Simulation summary

Crystal & Space group & Functional & Remark & Result \\
\hline
Fe6CoPt & P4/mmm & DFT-r2SCAN & metallic, and in good metals electrons carry most of the heat & bulk over shear modulus 2.12; longitudinal sound speed 5.69 km/s; transverse sound speed 3.06 km/s; mean sound speed 3.42 km/s; Debye temperature 442 K; minimum lattice thermal conductivity 1.2 W/(m K) \\
Ta$_{2}$Ba$_{2}$TeO$_{10}$ & Pbca, #61 & DFT-r2SCAN & - & computed band gap 3.96 eV \\
MoSnCsF$_{6}$ & Imma, #74 & r²SCAN+U & - & energy above hull 58 meV/atom; density 4.47 g/cm³; formation energy with spin-orbit coupling -2.697 eV/atom \\
KNaPrNbO5 & P4/nmm & DFT-r2SCAN & - & field gradient Vzz (K) 1.73 ×10²¹ V/m²; field gradient's asymmetry (K) 0.00; quadrupole coupling size (K) 2.52 MHz; highest NQR line (K) 1.26 MHz; field gradient Vzz (Na) 0.68 ×10²¹ V/m²; field gradient's asymmetry (Na) 0.00 \\
Ir$_{6}$Pa$_{2}$B & Fm$\bar{3}$m, #225 & DFT-r2SCAN & - & volume 15.8 Å³ per atom \\
Au$_{5}$Ag$_{4}$Mn & P4/mmm, #123 & DFT-r2SCAN & - & resistivity times mean free path along worst axis 14.4 ×10⁻¹⁶ Ω m² \\
IrIBr$_{6}$ & C2/m, #12 & r²SCAN+rVV10 & - & states at Fermi level with spin-orbit coupling 0.67 per eV per atom \\
PuMg$_{2}$Rb$_{3}$Br$_{9}$ & P$\bar{3}$m1, #164 & r²SCAN+rVV10 & - & net moment 0.40 μB per atom \\
BaMnIn2I6 & R3 & r²SCAN+U+rVV10 & - & mean Bader charge (Ba) 1.50 e; mean Bader charge (Mn) 1.24 e; mean Bader charge (In) 0.65 e; mean Bader charge (I) -0.67 e \\
Ag4InGa3 & Imm2 & DFT-r2SCAN & - & states at the Fermi level per eV per atom of its element (Ag 4d) 0.056; states at the Fermi level per eV per atom of its element (In 5s) 0.10; states at the Fermi level per eV per atom of its element (In 5p) 0.34; states at the Fermi level per eV per atom of its element (Ga 4s) 0.10; states at the Fermi level per eV per atom of its element (Ga 4p) 0.43 \\
ZrCuCsSeS$_{2}$ & Cmcm, #63 & r²SCAN+rVV10 & - & nearest neighbours (Cu–S) 2.27 Å; nearest neighbours (Cu–Se) 2.44 Å; nearest neighbours (Zr–S) 2.60 Å; nearest neighbours (Cs–Se) 3.50 Å \\
Ga$_{2}$FeO$_{4}$ & I4$_{1}$/amd, #141 & r²SCAN+U & - & mean electron mass 0.30 electron masses \\
lithium monosilicide & I4$_{1}$/a, #88 & DFT-r2SCAN & - & mean Bader charge (Li) 0.86 e; mean Bader charge (Si) -0.86 e \\
Rh2IrZn5 & I4/mmm & DFT-r2SCAN & - & energy of formation -0.38 eV per atom \\
FeEu$_{2}$SbO$_{7}$ & Imma, #74 & r²SCAN+U & - & energy above hull 0.0 meV/atom; density 7.11 g/cm³; formation energy with spin-orbit coupling -2.509 eV/atom \\
PtNiBa$_{2}$ & R3m, #160 & r²SCAN+rVV10 & - & electrons per atom (filled shells, Ba 5p) 6.0; band centre from the Fermi level (filled shells, Ba 5p) -14.06 eV; electrons per atom (filled shells, Ni 3d) 9.0; band centre from the Fermi level (filled shells, Ni 3d) -1.54 eV; electrons per atom (filled shells, Pt 5d) 9.3; band centre from the Fermi level (filled shells, Pt 5d) -3.42 eV \\